Computed values

| Formula | Symmetry | Case | Theory | Remark | DOS near EF (about ±0.4 eV) [states/eV per atom] |
|---|---|---|---|---|---|
| BaHf₄S₈ | R3̄m | neutral missing hafnium atom (site 1 of 2), cell size N_atoms = 26 | r2SCAN+SOC | doubtful | 0.360 |
| YCuP | P6₃/mmc | - | mBEEF | - | 0.428 |
| Zr₃V₂C₅ | R3̄m | neutral missing zirconium atom (site 1 of 2), cell size N_atoms = 40 | mBEEF | - | 0.361 |
| Hf₃WAl₈ | Cm | neutral missing hafnium atom (next to 12 Al and 4 Hf), cell size N_atoms = 36 | r2SCAN | - | 0.457 |
| Ta₉Zn₂Pd₂₅ | C2 | far configuration | r2SCAN+SOC | - | 0.419 |
| B2 RuAl | Pm3̄m | antimony substitutional on aluminum, with 12.5% antimony | v2-sregTM | doubtful | 0.590 |
| Pd13B2 | P-1 | Cd substituting for Pd (site 6 of 7), 1 in 26 | HSE06 | - | 0.378 |
| Y₃Zn₄Al₇ | P1̄ | neutral antisite yttrium on the aluminum sublattice (next to 5 Al, 2 Y and 3 Zn), cell size N_atoms = 28 | r2SCAN | - | 0.367 |
| ZrNbSn2Se8 | Pm | - | LDA | - | 0.309 |
| IrAl2 | P31m | - | OFR2 | - | 0.251 |
| Pd₃In | Pm3̄m | vanadium substitutional on indium, substituted fraction x = 1/8 | PBEsol | - | 0.685 |
| La₂AuAl₆Ge₄ | R3̄m | - | r2SCAN+SOC | - | 0.264 |